Computed values

Within PBEsol on rescaled r2SCAN geometries, a Cl interstitial defect in cubic W (Pm-3n) (p(Cl2) = 1 bar, compound formation neglected) (remark: not checked against measurements) is found to have a log10 of the solubility in Cl atoms per host atom (100 °C) of -82.6, a log10 of the solubility in Cl atoms per host atom (400 °C) of -48.1 and a log10 of the solubility in Cl atoms per host atom (800 °C) of -32.1.

Within RPBE on rescaled r2SCAN geometries, Cl trapped at a vacancy in Ag (Fm-3m) (vacancies in equilibrium, under 1 bar of Cl2, if no compound forms) (remark: not checked against measurements) is found to have a log10 of the solubility in Cl atoms per host atom (100 °C) of -8.8, a log10 of the solubility in Cl atoms per host atom (400 °C) of -6.4 and a log10 of the solubility in Cl atoms per host atom (800 °C) of -5.3.

Interstitial Cl in MoP (P-6m2) (under 1 bar each of HCl and H2, if no compound forms) was studied in r2SCAN+rVV10 on rescaled r2SCAN geometries (remark: not checked against measurements), where its log10 of the solubility in Cl atoms per host atom (100 °C) equals -104.1, its log10 of the solubility in Cl atoms per host atom (400 °C) equals -60.3 and its log10 of the solubility in Cl atoms per host atom (800 °C) equals -39.9.